Crystal & System & Theory & Remark & Isotropic component of the ¹⁷⁷Hf hyperfine tensor [MHz] & Dipolar ¹⁷⁷Hf hyperfine coupling constant T (A∥ = a_iso + 2T) [MHz] \\
\hline
monoclinic hafnium(IV) oxide & complex of Lu replacing Hf and Sn replacing Hf, charge 0, spin 1/2, about C1 symmetry, nucleus: Hf with 7 O at 2.03 to 2.21 Å, 2.21 Å from the atom with the most spin & DD-PBE0 on HSE06 geometries & the isotropic part lacks core polarization & -9.66 & -0.46 \\